First-principles data

dielectric-dependent r2SCAN hybrid on r2SCAN geometries gives Ti on Ga's site at the threading screw (c-type) dislocation in GaN in P63mc (Burgers vector [0001], line along [0001], lowest core structure found, one defect per 10.4 Å of line) (remark: the same calculation in r2SCAN missed its lab check in Si) a segregation energy to the dislocation for charge state +1, sign chosen so that positive means attraction of 1.00 eV.
scalar-relativistic r2SCAN predicts that a two-atom system of uncharged Cr and Zn in free space (spin-polarized (unrestricted), lowest state found) has a net number of unpaired electrons at 1.5 Å of 6, a net number of unpaired electrons at 1.6 Å of 6, a net number of unpaired electrons at 1.8 Å of 6, a net number of unpaired electrons at 2 Å of 6, a net number of unpaired electrons at 2.2 Å of 6 and a net number of unpaired electrons at 2.4 Å of 6.